Computed values

non-crystalline HfO2 with 6.7 surface OH groups per square nanometer, reaction O-H* + HfCl4 → O-HfCl3* + HCl at a full inhibitor layer of FC6H4NH2 (bound by FC6H4NH2 + OH* → C6H5NF* + H2O; 3.3 per nm²), less one molecule per cell,, 1.19 nm² cell, gas at 10 Pa
functional: transition-state theory on HSE06-D3(BJ)//r2SCAN+rVV10
remark: not checked against measurements; one patch of a glass that a learned potential made; with estimated vibrations
log10(r_net / s⁻¹) per site at 150 °C, competing reactions neglected: -8.2
log10(r_net / s⁻¹) per site at 250 °C, competing reactions neglected: -4.2
log10(r_net / s⁻¹) per site at 350 °C, competing reactions neglected: -1.4

W (110), bare, reaction Hf(NMe2)4 → C8H23HfN4* + H* (by C-H scission; Hf(NMe2)4 = tetrakis(dimethylamido)hafnium) at a full inhibitor layer of butylsilane (bound by SiH3(nBu) → SiC4H11* + ½ H2; 4.7 per nm²), 1.48 nm² cell, gas at 10 Pa
functional: transition-state theory on rev-vdW-DF2//r2SCAN+rVV10
remark: not checked against measurements; a product has no bond to the surface, and might desorb; assumes that the H is carried off; with estimated vibrations
log10(r_net / s⁻¹) per site at 150 °C, competing reactions neglected: -33.1
log10(r_net / s⁻¹) per site at 250 °C, competing reactions neglected: -28.1
log10(r_net / s⁻¹) per site at 350 °C, competing reactions neglected: -24.6